First-principles data

Within RPBE, B in bcc W (at the Σ13 (431)[-111] STGB) (0.98 at/nm² of solute) (remark: the same calculation in r2SCAN missed its lab check) is found to have a lowest segregation energy E_seg,min with respect to the most stable solute site in bulk W (negative if bound) of -2.99 eV.